Calculations on a missing O atom near the interface of noncrystalline Al2O3 with the β-Ga2O3(-201) surface (1.1 Å into β-Ga2O3 from interface 1, site bonded to 3 Ga) with DFT-r2SCAN (remark: one site in one model; a metastable level in HSE06; not converged with the cell's size; the same calculation in HSE06 missed its lab check) yield a Fermi-level position of the +2/+1 charge-state crossover above the β-Ga2O3 VBM of 1.73 eV. With TASK, we obtain for Al on Ga's site near the interface of amorphous SiO2 on β-Ga2O3(-201) (2.5 Å from interface 1 on the β-Ga2O3 side) (remark: one site in one model; one charge is only metastable; the same calculation in HSE06 missed its lab check) a Fermi-level position of the +1/0 charge-state crossover above the β-Ga2O3 VBM of -0.13 eV.